{"compound": "MnOSe₆Y₄", "space_group": "P6₃mc, No. 186", "method": "r²SCAN", "Y-projected mean phonon frequency [cm⁻¹]": 134, "Mn-projected mean phonon frequency [cm⁻¹]": 134, "O-projected mean phonon frequency [cm⁻¹]": 384, "Se-projected mean phonon frequency [cm⁻¹]": 136}